Calculated properties

GGA-PBEsol predicts that Sr-122 (I4/mmm) has a lattice parameter along the a axis of 3.929 Å, a c of 11.27 Å, a mass density of 6.669 g/cm³ and a mean nearest-neighbour distance of 2.476 Å. Measurements on it find a = 3.92, c = 12.36 Å (tetragonal, 298 K) and a density of 6.098 g/cm³ (ThCr2Si2 type, single crystal, 250 K, single-crystal x-ray diffraction).
SCAN gives molybdenum monoarsenide (I4_1md) a density of states within about 0.2 eV of the Fermi energy of 0.629 states/eV per atom and a Fermi velocity averaged over the Fermi surface of 3.811 10⁵ m/s.